Simulation summary

a-Al<sub>2</sub>O<sub>3</sub> with an Ir<sub>3</sub>Ti overlayer / r²SCAN with HSE06 band edges (remark: a learned potential made the glass; doubtful) / p-type Schottky barrier height: 3.713 eV
a-Zr<sub>0.9</sub>Dy<sub>0.1</sub>O<sub>1.95</sub>–GaN interface / r²SCAN with hybrid band edges (remark: a learned potential made the glass; 4f levels left out) / hole barrier height: 1.087 eV
a-Al<sub>2</sub>O<sub>3</sub> with a BiSn overlayer / r²SCAN with HSE06 band edges (remark: a learned potential made the glass; doubtful) / p-type Schottky barrier height: 4.204 eV
a-Ga<sub>0.6</sub>Dy<sub>0.4</sub>O<sub>1.5</sub>–GaN interface / r²SCAN with hybrid band edges (remark: a learned potential made the glass; 4f levels left out) / hole barrier height: 1.396 eV
a-HfO<sub>2</sub> with a crystalline Mo<sub>3</sub>Ta overlayer, with 2 O/nm² at the interface / r²SCAN with HSE06 band edges (remark: a learned potential made the glass; doubtful) / p-type Schottky barrier height: 4.033 eV
Ta3Sb on amorphous SiO2 / r²SCAN with HSE06 band edges (remark: a learned potential made the glass; doubtful) / p-type Schottky barrier height: 4.743 eV
a-Al<sub>2</sub>O<sub>3</sub> with a crystalline Y overlayer, with 2 O/nm² at the interface / r²SCAN with HSE06 band edges (remark: a learned potential made the glass; doubtful) / p-type Schottky barrier height: 5.161 eV
a-Ge<sub>0.9</sub>Dy<sub>0.1</sub>O<sub>1.95</sub>–4H-SiC interface / r²SCAN with hybrid band edges (remark: a learned potential made the glass; 4f levels left out) / hole barrier height: 2.951 eV
a-La<sub>0.7</sub>Ta<sub>0.3</sub>O<sub>1.8</sub>–GaN interface / r²SCAN with hybrid band edges (remark: a learned potential made the glass) / hole barrier height: 0.37 eV
a-Si<sub>3</sub>N<sub>4</sub>–GaN(0001) interface / r²SCAN with dielectric-dependent hybrid r²SCAN band edges (remark: this method missed its lab check) / hole barrier height: -0.69 eV / IPE barrier Φ<sub>e</sub>: 5.50 eV; vs lab value: the interface of GaN with Si3N4: valence band offset 0.4 eV (Si3N4's edge is the higher, (0001) face, type II alignment, on GaN (0001), photoemission)
crystalline Ni3Ta on amorphous ZrO2 / r²SCAN with HSE06 band edges (remark: a learned potential made the glass; doubtful) / p-type Schottky barrier height: 3.845 eV
a-ZrO<sub>2</sub> with a crystalline Ta<sub>3</sub>Re overlayer, with 2 O/nm² at the interface / r²SCAN with HSE06 band edges (remark: a learned potential made the glass; doubtful) / p-type Schottky barrier height: 4.129 eV